{"formula": "oxygen vacancy near the a-HfO2/a-In2O3 interface", "case": "within a-In2O3, 6.5 Å beyond interface 2, first shell of 4 In", "xc": "HISS", "remark": "one site in one model; one charge is only metastable; the glass itself may hold the carrier; not converged with the cell's size; a lower structure may be missing; the same calculation in HSE06 missed its lab check", "thermodynamic transition level ε(+2/+1) relative to the valence band maximum of amorphous In2O3 [eV]": 3.39, "thermodynamic transition level ε(+2/0) relative to the valence band maximum of amorphous In2O3 [eV]": 3.02}